Computed values

binary-encounter-Bethe (BEB) theory on Hartree-Fock orbitals with an ωB97M-V threshold gives gaseous MeCN (name: acetonitrile) (remark: not checked against measurements) an electron-impact ionization rate coefficient (Maxwellian electrons, kT = 2 eV) of 5.5e-17 m³/s, an electron-impact ionization rate coefficient (Maxwellian electrons, kT = 3 eV) of 6.2e-16 m³/s, an electron-impact ionization rate coefficient (Maxwellian electrons, kT = 5 eV) of 5.3e-15 m³/s and an electron-impact ionization rate coefficient (Maxwellian electrons, kT = 10 eV) of 3.3e-14 m³/s.
ωB97X-D3(BJ) predicts that gaseous Ru(O)H⁻ (triplet, anion of: hydridooxoruthenium) (remark: a ground state's spin is unsure) has a zero-point energy of 0.205 eV.
RPBE gives substitutional S on the Ir site at the Σ3 (111)[1-10] symmetric tilt grain boundary of CsCl-type IrAl (one impurity atom per 0.62 nm²) (remark: not checked against measurements; the fracture surfaces are metastable) a Rice-Wang change in the work of separation per solute atom (negative if embrittling) (solute at its most stable site on either fracture surface) of -3.36 eV.
r²SCAN ΔSCF on r²SCAN+rVV10 geometries gives a C atom (in C7H19HfN2O; bonded to 3 H and C; one of 2 alike) of the adsorbed product of the step O-Hf(NEtMe)3* + MeOH → O-Hf(NEtMe)2(OMe)* + HNEtMe (earlier: Hf(NEtMe)4 binds at O-H and loses NEtMe as HNEtMe) on (101) surface of α-cristobalite SiO2 with a single-silanol density of 4.9 nm⁻² (surface coverage 0.61 nm⁻²) (remark: not checked against measurements; the product may have lower forms) a core-level C 1s binding-energy shift (relative to C bonded to 3 H and C in gaseous Hf(NEtMe)4) of -0.46 eV, an initial-state part of the C 1s shift (relative to C bonded to 3 H and C in gaseous Hf(NEtMe)4) of 0.15 eV and a final-state (screening) part of the C 1s shift (relative to C bonded to 3 H and C in gaseous Hf(NEtMe)4) of -0.61 eV.
a collision-limit estimate on r²SCAN-D4//PBE0-D3(BJ) predicts that the gas-phase reaction TaCl5(SMe2) → TaCl5 + Me2S (remark: not checked against measurements) has a log10 of an upper bound on the high-pressure rate constant in s⁻¹ (200 °C) of 8.9, a log10 of an upper bound on the high-pressure rate constant in s⁻¹ (300 °C) of 10.5 and a log10 of an upper bound on the high-pressure rate constant in s⁻¹ (400 °C) of 11.6.
ωB97M-V//ωB97X-D3(BJ) predicts that the gas-phase dissociation ReOF⁺ → ReO + F⁺ (remark: not checked against measurements; a ground state's spin is unsure; lacks the spin-orbit correction) has a dissociation energy at 0 K of 14.16 eV.
HSE06 on r²SCAN+rVV10 geometries predicts that V_O at the 180° (010) domain wall in orthorhombic Pca2_1 HfO2 (Pbca-like wall, tetragonal distortion reversed, polar layers in registry, charge state 0, defect at (0.25, 0.75, 0.25) in the nonpolar parent cell, 3-fold coordinated O site, one defect per 53 Å² of wall area) (remark: not checked against measurements) has a binding energy to the wall (positive if they attract) of 0.011 eV and a size of its energy difference between the two domains of 0.001 eV.
r²SCAN+rVV10 predicts that the reaction Ru(tmm)(CO)3 → C7H5O3Ru* + H* (by C-H scission; Ru(tmm)(CO)3 = tricarbonyl(trimethylenemethane)ruthenium) at a full inhibitor layer of butanal (bound by butanal → C4H7O* + ½ H2; 4.0 per nm²), less one molecule per cell, on bare W(110) (1.48 nm² cell) (remark: the inhibitors move aside, over an unknown barrier) has a reacting C-H distance at the transition state of 1.57 Å, a reacting H-W distance at the transition state of 1.78 Å and a reacting C-W distance at the transition state of 2.25 Å.